DFT results

NaYSiS4 (#11) / r²SCAN / energy separation between the two highest valence bands 0.28 eV
RbPrS2 (R-3m) / r2SCAN+rVV10 / energy separation between the two highest valence bands 0.00 eV
Rb3Li2GaMo4O16 (#122) / r²SCAN / energy separation between the two highest valence bands 0.00 eV
Cs4Rb2Zn2O5 (#8) / r²SCAN / energy separation between the two highest valence bands 0.01 eV
K4PtP2S8 (#2) / r2SCAN+rVV10 / energy separation between the two highest valence bands 0.01 eV
Cs3Sn2Br5Cl2 (#139) / r2SCAN+rVV10 / energy separation between the two highest valence bands 0.46 eV
InGa3N4 (P3m1) / r²SCAN / energy separation between the two highest valence bands 0.00 eV
BaAg2SiTe2Se2 (C2) / r2SCAN+rVV10 / energy separation between the two highest valence bands 1.60 eV
SiC3H9Cl (#11) / r2SCAN+rVV10 / energy separation between the two highest valence bands 0.00 eV
Rb3KCu2P2 (#6) / r2SCAN+rVV10 / energy separation between the two highest valence bands 0.36 eV
cadmium indium selenide (#121) / r2SCAN+rVV10 / energy separation between the two highest valence bands 0.00 eV
C6H4BrNO2Pb (#15) / r2SCAN+rVV10 / energy separation between the two highest valence bands 0.11 eV
BaCu2Te2 (Pnma) / r2SCAN+rVV10 / energy separation between the two highest valence bands 0.16 eV
Nd(OH)Se (#11) / r²SCAN / energy separation between the two highest valence bands 0.06 eV
barium bromosilicate (#15) / r2SCAN+rVV10 / energy separation between the two highest valence bands 0.01 eV
RbScW2O8 (P-3m1) / r²SCAN / energy separation between the two highest valence bands 0.00 eV
BiInS2 (#160) / r2SCAN+rVV10 / energy separation between the two highest valence bands 1.87 eV
C10H13N3O3 (#4) / r2SCAN+rVV10 / energy separation between the two highest valence bands 0.00 eV
cesium tetraphenylborate (#121) / r2SCAN+rVV10 / energy separation between the two highest valence bands 0.00 eV
Rb3SbH2 (P-1) / r2SCAN+rVV10 / energy separation between the two highest valence bands 0.00 eV
CsRbInBr3 (#65) / r2SCAN+rVV10 / energy separation between the two highest valence bands 1.75 eV
RbKZnSn (#11) / r²SCAN / energy separation between the two highest valence bands 0.50 eV
Cs2SrBr3Cl (Immm) / r2SCAN+rVV10 / energy separation between the two highest valence bands 0.00 eV
LiGeBS4 (#82) / r²SCAN / energy separation between the two highest valence bands 0.36 eV